## wurtzite ZnO (P63mc), Au on Zn's site, net spin 0 μB at charge +1 and 1 μB at charge 0
DD-r²SCAN results
remark: a lower electronic state was found; one vibration describes it poorly; such values missed their lab check
Huang Rhys factor (charge +1, from the geometry of charge 0): 29
effective phonon energy (charge +1, along the +1/0 configuration coordinate): 39 meV
Huang Rhys factor (charge 0, from the geometry of charge +1): 47
effective phonon energy (charge 0, along the +1/0 configuration coordinate): 41 meV

## amorphous indium-zinc oxide (1:5 In:Zn), O atom (bonded to 2 In and 2 Zn; 3.88 Å from the defect) at an O vacancy with one H 4.0 Å away (charge -1; as H on metal; the missing O was bonded to 4 Zn; the metals nearest to the vacant site are In at 1.9 Å, Zn at 2.0 Å, Zn at 2.0 Å, Zn at 2.0 Å and In at 3.2 Å)
r2SCAN meta-GGA results
remark: such values missed their lab check; a learned potential made the glass; it may ionize in a larger cell; metals trap two of the electrons, and in HSE06 such forms are almost never as stable as charge +1
quadrupole coupling C_Q of ¹⁷O: -1.85 MHz
field-gradient asymmetry η: 0.85

## amorphous In-Ga-Zn oxide (In:Ga:Zn = 1:3:6), Zn atom (bonded to 4 O; 3.38 Å from the defect) at interstitial H (charge -1; as a hydroxyl; nearest metals Zn at 2.4 Å, Ga at 2.4 Å, Ga at 2.6 Å, Ga at 2.8 Å and Zn at 3.1 Å)
LAK on r²SCAN geometries results
remark: such values missed their lab check; a learned potential made the glass; metals trap two of the electrons, and in HSE06 such forms are almost never as stable as charge +1
quadrupole coupling C_Q of ⁶⁷Zn: -27.1 MHz

## shorted metal-ferroelectric-metal structure of Pca2_1 ZrO$_2$(001) with Ti-terminated TiN(111) as top and bottom electrodes, 8 cation planes thick, rock-salt TiN strained to fit the film, abrupt single-domain model, polarization counted from cubic fluorite, with 1/2 O removed and 1/2 N added for each outermost cation at its top interface, at the bottom electrode
PBEsol with a finer k-mesh on r²SCAN+rVV10 geometries results
remark: the same calculation in r2SCAN+rVV10 missed its lab check; a band edge is near the Fermi level in r2SCAN+rVV10, so carriers may spill into the film; electrons in the film probably pin an interface's barrier; includes any change in the interface's bonding
change in the electron barrier on polarization switching (pointing away from the electrode minus toward it): 0.49 eV

## monoclinic HfO$_2$ (P2$_1$/c), complex formed by a nitrogen dopant on an oxygen site and a titanium dopant on a hafnium site, charge 0, spin 1/2, on the O site with 3 Hf at a mean 2.08 Å, about C1 symmetry, nucleus: Hf with 6 O at 2.02 to 2.27 Å and 1 N at 2.22 Å, 2.22 Å from the atom with the most spin
r²SCAN on HSE06 geometries results
remark: hardly checked against measurements for such a metal; this charge is never the stable one; the isotropic part lacks core polarization
isotropic ¹⁷⁷Hf hyperfine coupling a: -17.8 MHz
axial ¹⁷⁷Hf hyperfine coupling b (A∥ = a + 2b): -0.59 MHz

## cubic Y2O3 (Ia-3), Zr on Y's site, on the Y site with 6 O neighbours at a mean 2.28 Å, net spin 1 μB at charge 0 and 0 μB at charge -1, in a metastable form at charge 0
r2SCAN meta-GGA results
remark: such energies were too low in their lab check
vertical photoionization energy (electron release from charge -1): 1.19 eV

## splitting of SiH$_3$N(CH$_3$)$_2$* into N(CH$_3$)$_2$* and SiH$_3$* on the silicon-terminated (10$\bar{1}$2) face of TaSi$_2$ already carrying 6.5 adsorbed iodine atoms per square nanometer, slab area 1.53 × 10⁻¹⁴ cm² per cell
r²SCAN+rVV10//rev-vdW-DF2 results
remark: the same calculation in rev-vdW-DF2 missed its lab check on clean surfaces' barriers; the surface itself rearranges; an adsorbed state may be short-lived; it may split as it lands; the layer rearranges into a higher form than its reference, and a lower one may exist; the search may have missed a lower arrangement of the layer
activation barrier from the adsorbed reactant: 3.11 eV

## amorphous indium-gallium oxide (3:1 In:Ga), nearest metal to an H on metal at interstitial H (charge -1)
LAK ΔSCF on r²SCAN geometries results
remark: not checked against measurements; a learned potential made the glass; some sites include a lasting rearrangement of the glass; most sites probably have a lower form
scatter (1σ) of the core-level Ga 2p binding-energy shift (over 8 sites where that is Ga): 0.20 eV